Calculated properties

diamond cubic silicon, fluorine–oxygen complex (F(i)–O(i)), energetically preferred configuration in each charge state by DD-r2SCAN -> defect relaxation volume in charge state -1 at EF = E_VBM 14.3 Å3, defect relaxation volume in charge state -1 at EF = E_CBM 17.1 Å3, strain derivative of the defect formation energy, dE_f/dε, for biaxial tension in the (001) plane, q = -1, EF at the VBM -112 meV/%, rate of change of the formation energy with uniaxial-stress tensile strain along [110], q = -1, Fermi energy at the valence band edge, lowest value over orientations -112 meV/%, max. dE_f/dε over orientations (uniaxial stress ∥ [110], tensile ε > 0, q = -1, EF = E_VBM) 7 meV/%
4H-SiC (space group P63mc), Os on Si's site, in its lowest form at each charge by DFT-HSE06 (remark: not checked against measurements) -> Ω_rel at q = 0 6.1 Å3, slope of the defect formation energy versus biaxial strain in the (001) plane (tensile positive) for charge state 0 -154 meV/%, ∂E_form/∂ε for [100] uniaxial loading with free lateral relaxation, tensile strain positive, charge 0 -61 meV/%
β-Ga2O3 (space group C2/m), Sb on Ga's site, in its lowest form at each charge by DD-r2SCAN (remark: not checked against measurements) -> Ω_rel at q = 0 14.9 Å3, slope of the defect formation energy versus biaxial strain in the (001) plane (tensile positive) for charge state 0 -272 meV/%, ∂E_form/∂ε for [100] uniaxial loading with free lateral relaxation, tensile strain positive, charge 0 -63 meV/%
fluorite-type cobalt disilicide, zinc-for-cobalt substitution (ZnCo) by DFT-r2SCAN (remark: not checked against measurements) -> V_rel 7.0 Å3, rate of change of formation energy with (001) in-plane biaxial tensile strain -69 meV/%, strain coefficient of the formation energy for uniaxial stress along [100], tension positive -21 meV/%